We ran DFT-PBEsol on SnCdGe2As4 in Cm and found that its mean distance between the arsenic site and the 2 closest atoms is 2.486 angstrom.
We ran rVV10 on AlB2N2As in Cm and found that its mean distance between the arsenic site and the 2 closest atoms is 2.028 angstrom.